DFT results

| compound | symmetry | system | method | distance from the Cd atom to its nearest neighbour, Se (charge +1) [Å] | displacement of the Cd atom from the lattice site (charge +1) [Å] | distance from the Cd atom to its nearest neighbour, Se (charge 0) [Å] | displacement of the Cd atom from the lattice site (charge 0) [Å] |
|---|---|---|---|---|---|---|---|
| 2H-WSe2 | P6_3/mmc | Cd-on-W substitution | r²SCAN+rVV10 | 2.67 | 0.17 | 2.68 | 0.18 |